Computed values

[HSE06 hybrid DFT] W2TaHfSi2 (space group Fmm2, #42): ΔHf = -0.38 eV per atom
[r²SCAN+rVV10] GaB3N3As (space group R3m, #160): average volume per atom = 9.1 Å3/atom
[r2SCAN meta-GGA] ordered AgAlS0.5Te0.5Se (space group C2, #5), -0.5% biaxial strain in the (001) plane: minimum optical phonon frequency ω_min at the Γ point (imaginary modes negative) = 29.51 cm⁻¹, orientationally averaged electronic relative permittivity εr,∞ = 6.300, long-wavelength index of refraction (isotropic average) = 2.510
[OFR2] Ag3Rb3Sb2 (space group R-3m, #166): computed Eg^dir = 1.494 eV
[HSE06+BSE] AlLuBr6 (space group C2, #5) (remark: doubtful): lowest direct exciton binding energy = 0.925 eV, energy of the first bright exciton = 4.035 eV, n at 589 nm including e–h interaction = 2.056
[TPSSh] CoK2F2Br2 (space group C2/m, #12): computed band gap = 3.15 eV
[DFT (PBEsol)] Sm2ZnGa (space group P4/mmm): minimum optical phonon frequency ω_min at the Γ point (imaginary modes negative) = 79.48 cm⁻¹
[r²SCAN+D3(BJ)] AgHS (space group Aem2, #39), -1.5% biaxial strain in the (100) plane (remark: doubtful: it relaxed to a cell whose proportions differ from the given one's by over 8%): computed band gap = 2.20 eV
[r2SCAN meta-GGA] Cu2SiO4 (space group I-42d, #122) (remark: doubtful: two programs disagree under PBEsol): c lattice constant = 6.357 Å
[HSE12] VLaNaO4 (space group P4/nmm, #129), -2.25% uniaxial strain along [001], other dimensions held (remark: not the ground state): magnetic moment per atom = 0.14 μB/atom
[SCAN] AlHg2NaS4 (space group I-42m, #121) (remark: doubtful: it includes the strain energy of another functional's geometry): ΔHf = -0.79 eV per atom
[DFT (PBEsol)] TiHfSi (space group P4/nmm, #129): directionally averaged resistivity–mean free path product = 11.88 10⁻¹⁶ Ω m², (ρλ)_ab = 10.11 10⁻¹⁶ Ω m², (ρλ)_c = 18.26 10⁻¹⁶ Ω m², ΔE relative to P-62m = 22.39 meV per atom, VRH Poisson's ratio = 0.297
[SevenNet-l3i5 (machine-learned potential)] Li2BaSnO4 (space group I-42m): stiffness matrix element C44 = 25.36 GPa, VRH Poisson's ratio = 0.308, longitudinal wave speed cL in a polycrystal = 4.730 km s⁻¹, polycrystalline shear wave velocity = 2.489 km s⁻¹, Debye temperature (elastic) = 338.9 K
[MACE-MPA-0 (machine-learned potential)] Ba2Nb2Se2OF2 (space group I4/mmm): stiffness matrix element C44 = 36.09 GPa, VRH Poisson's ratio = 0.337, longitudinal wave speed cL in a polycrystal = 4.381 km s⁻¹, polycrystalline shear wave velocity = 2.173 km s⁻¹, Debye temperature (elastic) = 267.0 K
[HSE06 hybrid DFT] Hf2BSe (space group R3m, #160): computed band gap = 0.00 eV
[OFR2] CuPdLaCa (space group Amm2, #38): computed band gap = 0.00 eV